Calculated properties

[r2SCAN] amorphous gallium zinc oxide with an atomic Ga:Zn ratio of 5:1, Ga atom (bonded to 5 O; to 4 O without the defect; 3.50 Å from the defect) at an O vacancy holding two H (charge 0; as two H on metals; the missing O was bonded to 3 Ga; nearest metals Ga at 1.7 Å, Ga at 1.9 Å, Ga at 2.1 Å, Zn at 2.9 Å and Ga at 3.0 Å) (remark: such values missed their lab check; a learned potential made the glass): ⁷¹Ga quadrupole coupling C_Q (eQV_zz/h) = 18.5 MHz, electric-field-gradient (EFG) asymmetry η = 0.69
[LAK on r2SCAN geometries] amorphous In-Ga oxide (In:Ga = 1:2), Ga atom (bonded to 4 O; 3.92 Å from the defect) at an O vacancy (charge +2; the missing O was bonded to 1 In and 2 Ga; nearest metals Ga at 2.0 Å, Ga at 2.1 Å, In at 2.2 Å, Ga at 3.3 Å and Ga at 3.5 Å) (remark: such values missed their lab check; a learned potential made the glass; the sign means little, as η is near 1): ⁷¹Ga quadrupole coupling C_Q (eQV_zz/h) = -12.8 MHz
[HSE06 on r2SCAN geometries] a-InGaZnO (In:Ga:Zn = 1:3:2), Ga atom (bonded to 4 O; 3.78 Å from the defect) at interstitial H (charge +1; as a hydroxyl; nearest metals Ga at 2.4 Å, Zn at 2.6 Å, Ga at 2.7 Å, Ga at 2.9 Å and Zn at 3.0 Å) (remark: such values missed their lab check; a learned potential made the glass): ⁷¹Ga quadrupole coupling C_Q (eQV_zz/h) = 16.2 MHz
[LAK on r2SCAN geometries] amorphous indium gallium oxide with an atomic In:Ga ratio of 1:5, Ga atom (with a share of the trapped electrons; neighbours O at 1.94, 1.95, 1.99 and 2.14 Å; nearest metal Ga at 2.44 Å; 1.71 Å from the defect) at an O vacancy with one H 3.0 Å away (charge -1; as H on metal; the missing O was bonded to 3 Ga; the metals nearest to the vacant site are Ga at 1.4 Å, Ga at 1.7 Å, Ga at 2.2 Å, Ga at 3.5 Å and Ga at 3.5 Å) (remark: such values missed their lab check; a learned potential made the glass; metals trap two of the electrons, and in HSE06 such forms are almost never as stable as charge +1; includes a lasting rearrangement of the glass): ⁷¹Ga quadrupole coupling C_Q (eQV_zz/h) = -24.0 MHz, electric-field-gradient (EFG) asymmetry η = 0.79
[HSE06 on r2SCAN geometries] a-InGaZnO (In:Ga:Zn = 2:3:1), Ga atom (bonded to 4 O; 3.55 Å from the defect) at an O vacancy holding one H (charge +1; as H on metal; the missing O was bonded to 2 Ga and 1 Zn; nearest metals Ga at 1.7 Å, Zn at 2.2 Å, Ga at 2.2 Å, Zn at 2.8 Å and Ga at 3.2 Å) (remark: such values missed their lab check; a learned potential made the glass; includes a lasting rearrangement of the glass): ⁷¹Ga quadrupole coupling C_Q (eQV_zz/h) = 19.1 MHz
[HSE06 on r2SCAN geometries] amorphous Ga-Zn oxide (Ga:Zn = 1:1), Ga atom (bonded to 4 O; 3.34 Å from the defect) at an O vacancy (charge +2; the missing O was bonded to 2 Ga and 1 Zn; nearest metals Ga at 2.0 Å, Ga at 2.1 Å, Zn at 2.5 Å, Ga at 3.3 Å and Ga at 3.4 Å) (remark: such values missed their lab check; a learned potential made the glass): ⁷¹Ga quadrupole coupling C_Q (eQV_zz/h) = 17.7 MHz
[LAK on r2SCAN geometries] a-InGaZnO (In:Ga:Zn = 1:2:1), Ga atom (bonded to 4 O; 3.09 Å from the defect) at interstitial H (charge -1; as a hydroxyl; nearest metals Ga at 2.4 Å, Zn at 2.6 Å, In at 3.0 Å, Ga at 3.1 Å and Ga at 3.5 Å) (remark: such values missed their lab check; a learned potential made the glass; it may ionize in a larger cell; metals trap two of the electrons, and in HSE06 such forms are almost never as stable as charge +1; the sign means little, as η is near 1): ⁷¹Ga quadrupole coupling C_Q (eQV_zz/h) = 16.4 MHz
[HSE06 on r2SCAN geometries] amorphous In-Ga-Zn oxide (In:Ga:Zn = 1:4:1), Ga atom (bonded to 5 O; 3.21 Å from the defect) at an O vacancy holding two H (charge +2; as one H on metal and a hydroxyl; the missing O was bonded to 1 In, 1 Ga and 1 Zn; nearest metals Ga at 2.1 Å, Zn at 2.2 Å, In at 2.7 Å, Ga at 2.8 Å and Zn at 3.1 Å) (remark: such values missed their lab check; a learned potential made the glass): ⁷¹Ga quadrupole coupling C_Q (eQV_zz/h) = 21.2 MHz
[r2SCAN] amorphous Ga2O3 (a-Ga2O3), Ga atom (bonded to 6 O; 3.47 Å from the defect) at an O vacancy with one H 2.9 Å away (charge -1; as H on metal; the missing O was bonded to 3 Ga; the metals nearest to the vacant site are Ga at 1.3 Å, Ga at 1.6 Å, Ga at 2.6 Å, Ga at 3.5 Å and Ga at 3.5 Å) (remark: such values missed their lab check; a learned potential made the glass; metals trap two of the electrons): ⁷¹Ga quadrupole coupling C_Q (eQV_zz/h) = -7.5 MHz, electric-field-gradient (EFG) asymmetry η = 0.59
[r2SCAN] a-InGaZnO (In:Ga:Zn = 3:2:1), Ga atom (bonded to 4 O; 3.97 Å from the defect) at an O vacancy (charge +2; the missing O was bonded to 3 In and 1 Zn; nearest metals In at 2.3 Å, In at 2.3 Å, Zn at 2.5 Å, In at 2.5 Å and Ga at 3.4 Å) (remark: such values missed their lab check; a learned potential made the glass; includes a lasting rearrangement of the glass): ⁷¹Ga quadrupole coupling C_Q (eQV_zz/h) = 17.9 MHz, electric-field-gradient (EFG) asymmetry η = 0.81
[HSE06 on r2SCAN geometries] amorphous In-Ga-Zn oxide (In:Ga:Zn = 10:1:1), Ga atom (bonded to 4 O; 2.84 Å from the defect) at an O vacancy holding one H (charge +1; as H on metal; the missing O was bonded to 2 In and 1 Ga; nearest metals In at 1.8 Å, In at 2.2 Å, Ga at 2.8 Å, In at 3.2 Å and In at 3.6 Å) (remark: such values missed their lab check; a learned potential made the glass): ⁷¹Ga quadrupole coupling C_Q (eQV_zz/h) = 19.9 MHz
[HSE06 on r2SCAN geometries] amorphous In-Ga oxide (In:Ga = 3:1), Ga atom (bonded to 4 O; 2.83 Å from the defect) at an O vacancy holding one H (charge +1; as H on metal; the missing O was bonded to 3 In; nearest metals In at 2.2 Å, In at 2.5 Å, In at 2.6 Å, In at 2.8 Å and Ga at 3.0 Å) (remark: such values missed their lab check; a learned potential made the glass): ⁷¹Ga quadrupole coupling C_Q (eQV_zz/h) = -8.2 MHz
[r2SCAN] amorphous gallium zinc oxide with an atomic Ga:Zn ratio of 2:1, Ga atom (bonded to 5 O; 3.56 Å from the defect) at an O vacancy holding one H (charge -1; as H on metal; the missing O was bonded to 2 Ga and 1 Zn; nearest metals Ga at 1.4 Å, Zn at 1.8 Å, Ga at 2.2 Å, Ga at 3.1 Å and Ga at 3.2 Å) (remark: such values missed their lab check; a learned potential made the glass; metals trap two of the electrons): ⁷¹Ga quadrupole coupling C_Q (eQV_zz/h) = 14.7 MHz, electric-field-gradient (EFG) asymmetry η = 0.65
[HSE06 on r2SCAN geometries] amorphous indium gallium oxide with an atomic In:Ga ratio of 1:1, Ga atom (bonded to 4 O; 3.95 Å from the defect) at an O vacancy (charge +2; the missing O was bonded to 1 In and 2 Ga; nearest metals Ga at 1.8 Å, In at 1.9 Å, Ga at 2.9 Å, Ga at 3.2 Å and In at 3.7 Å) (remark: such values missed their lab check; a learned potential made the glass): ⁷¹Ga quadrupole coupling C_Q (eQV_zz/h) = -12.1 MHz
[HSE06 on r2SCAN geometries] a-InGaZnO (In:Ga:Zn = 2:1:2), Ga atom (bonded to 4 O; 3.44 Å from the defect) at an O vacancy holding one H (charge +1; as H on metal; the missing O was bonded to 2 In and 1 Zn; nearest metals In at 2.1 Å, Zn at 2.5 Å, Zn at 2.6 Å, In at 2.7 Å and Zn at 3.2 Å) (remark: such values missed their lab check; a learned potential made the glass): ⁷¹Ga quadrupole coupling C_Q (eQV_zz/h) = 15.1 MHz
[r2SCAN] a-InGaZnO (In:Ga:Zn = 1:1:4), Ga atom (bonded to 4 O; 3.54 Å from the defect) at interstitial H (charge -1; as a hydroxyl; nearest metals Ga at 2.4 Å, Ga at 2.6 Å, Ga at 2.6 Å, Zn at 2.7 Å and Zn at 2.8 Å) (remark: such values missed their lab check; a learned potential made the glass; it may ionize in a larger cell; metals trap two of the electrons, and in HSE06 such forms are almost never as stable as charge +1; includes a lasting rearrangement of the glass; the sign means little, as η is near 1): ⁷¹Ga quadrupole coupling C_Q (eQV_zz/h) = 10.0 MHz, electric-field-gradient (EFG) asymmetry η = 0.94